crystal; space group; method; calculated VBM–CBM gap [eV]; experiment
NaCaAl4; F-43m; PBE; 0.00; -
Cs₂NaAcI₆; C2/m; HSE06; 4.50; -
ScSCl; Pmmn; PBE; 2.11; -
Eu₂SiN₃H; Immm; HSE06; 1.44; -
strontium metaphosphate (SrP₂O₆); Fdd2; DD-r²SCANH with spin-orbit coupling; 10.10; SrP2O6 (amorphous): optical gap = 6.8 eV (VUV transmission edge)
bismuth telluride iodide (BiTeI); P4₂/mmc; HSE06; 0.89; BiTeI (P3m1): optical gap = 0.46 eV (light polarised E parallel to c, possibly direct transition)
SrLuCuSe3; Cmcm; DD-r²SCANH with spin-orbit coupling; 2.16; -
Li₂V₅F₁₂; R3̄; r²SCAN+U; 3.10; -